tetragonal perovskite SrSnO3 by PBEsol -> formation energy -2.3 eV/atom
Ta2WSi6 [C222] by PBEsol -> formation energy -0.5 eV/atom
VSeS [P-6m2] by LDA (remark: doubtful: it includes the strain energy of another functional's geometry) -> formation energy -0.9 eV/atom
MgZn2S3 [P3m1] by PBEsol -> formation energy -1.0 eV/atom
Co2CuAl2 [R-3m] by PET-OMat-S (machine-learned potential) -> formation energy 0.0 eV/atom
Y2ScAlO6 [P-6m2] by PBEsol -> formation energy -3.5 eV/atom
Hf2TiC3 [P-3m1] by PET-OMAD-S (machine-learned potential) -> formation energy -0.9 eV/atom
Hf4Mo2CN5 [P-3m1] by PET-OMAD-S (machine-learned potential) -> formation energy -1.2 eV/atom
Pb2SnTiO6 [P4/mmm] by r2SCAN -> formation energy -2.1 eV/atom
hexagonal FeTe by PBE -> formation energy 0.0 eV/atom
Ba4PtO6 [R-3c] by SevenNet-l3i5 (machine-learned potential) -> formation energy -2.1 eV/atom
Ta2NbMoP4 [Pm] by PBE -> formation energy -0.8 eV/atom
BaSr2Mn3O9 [P63/mmc] by PBE+U -> formation energy -2.5 eV/atom
NbZrN2 [P-6m2] by PET-OMAD-S (machine-learned potential) -> formation energy -1.6 eV/atom
CuAu-ordered InGaP2 [P-4m2] by PBEsol+D3(BJ) -> formation energy -0.2 eV/atom
CsRbGe2Cl6 [Pm] by PET-MAD-S 1.6 (machine-learned potential) -> formation energy -1.5 eV/atom